ordered Na₀.₈Li₀.₂I [Immm] by r²SCAN (remark: doubtful: two programs disagree under PBEsol) => lowest optical phonon at the zone centre (negative if imaginary) -70.74 cm⁻¹
CsCl-type CoSi [Pm-3m], +1% uniaxial strain along [001], other dimensions held by HSE12s => lowest optical phonon at the zone centre (negative if imaginary) 266.3 cm⁻¹
YRbS₂ [P6₃/mmc] by GGA-PBEsol => lowest optical phonon at the zone centre (negative if imaginary) 47.62 cm⁻¹, mean electronic relative permittivity 5.019, long-wavelength refractive index (mean over directions) 2.240, birefringence (extraordinary less ordinary index) -0.231
ordered Ga₀.₂₅Al₀.₇₅As [P4̄3m], +1.5% biaxial strain in the (001) plane by GGA-PBEsol => lowest optical phonon at the zone centre (negative if imaginary) 81.30 cm⁻¹, mean lattice thermal conductivity at 300 K 38.01 W/(m K), lattice thermal conductivity across the c axis at 300 K 38.38 W/(m K), lattice thermal conductivity along the c axis at 300 K 37.27 W/(m K), mean lattice thermal conductivity at 300 K with a single isotope of each element 38.38 W/(m K)
Au3Cu5 [Cmmm], +2.4% biaxial strain in the (001) plane by EAM (force field) => lowest optical phonon at the zone centre (negative if imaginary) 73.12 cm⁻¹
ordered In₀.₅Ga₀.₅Bi [P3m1] by GGA-PBEsol (remark: metallic, and in good metals electrons carry most of the heat; the lattice part leaves out scattering by electrons, so may be too high) => lowest optical phonon at the zone centre (negative if imaginary) 18.60 cm⁻¹, lattice thermal conductivity along the c axis at 300 K 1.808 W/(m K)
Cd₂YSbO₆ [R3], +1.5% shear strain between [0001] and [11-20] by GGA-PBEsol => lowest optical phonon at the zone centre (negative if imaginary) 86.50 cm⁻¹
InB₅Sb₆ [P3m1] by PET-OMAD-S (machine-learned potential) => lowest optical phonon at the zone centre (negative if imaginary) 28.47 cm⁻¹